Calculated properties

atomic H adsorbed on Si-terminated NiSi2(111) precovered with 13.0 Si per nm², 1.15 nm² cell by rev-vdW-DF2 -> net Bader charge on the adsorbate -0.61 e, work function change on adsorption -0.07 eV, highest harmonic wavenumber of the adsorbate 2050 cm-1